Simulation summary

* monoclinic sodium chromite in C2/m, in the unit cell of NaVO$_2$: LDA net magnetic moment 0.00 μB/atom
* Hf2SnSiO8 in I-4m2, -1.5% biaxial strain in the (001) plane: GGA-PBE energy relative to the unstrained cell 6.295 meV/atom, mean in-plane stress, positive in tension -5.360 GPa
* monoclinic LiAgCuS$_2$ in C2/m: GGA-PBE formation energy -0.24 eV/atom
* orthorhombic Nb$_3$W$_4$Mo in Cmm2, biaxially strained by -1% in the (001) plane: vdW-DF volume 17.1 Å³/atom
* thallium iodide, two-dimensional crystal, +3% equibiaxial in-plane strain: LDA energy relative to the unstrained cell 11.54 meV/atom, mean in-plane stress, positive in tension 1.004 N/m
* rhombohedral YTaS$_2$ in R$\bar{3}$m: PET-OMAD-S (machine-learned potential) volume 17.5 Å³/atom
* YSc4BN6 in No. 156: HSE03 computed smallest direct gap 2.371 eV
* trigonal Ti$_2$Se in P$\bar{3}$m1: MS2 (remark: doubtful: it includes the strain energy of another functional's geometry) formation energy -0.69 eV/atom
* Nd2VCrO6 in P4/mmm: GGA-PBE formation energy -2.74 eV/atom
* trigonal PdTeSe in P3m1, biaxially strained by -1.5% in the (0001) plane: PBE+D3(BJ) volume 21.2 Å³/atom
* hexagonal ordered WGe$_{0.5}$Si$_{0.5}$ in P$\bar{6}$m2: PET-MAD-S 1.6 (machine-learned potential) formation energy 0.08 eV/atom
* hexagonal ReWMo$_2$S$_8$ in P$\bar{6}$m2: GFN1-xTB (tight binding) (remark: doubtful: it relaxed to a cell whose proportions differ from the given one's by over 8%) density of states within about 0.4 eV of the Fermi level 0.212 states/eV per atom, shear modulus (Hill average) 20.91 GPa, Young's modulus (Hill average) 55.84 GPa, elastic constant C11 144.8 GPa, elastic constant C12 62.78 GPa, elastic constant C13 12.88 GPa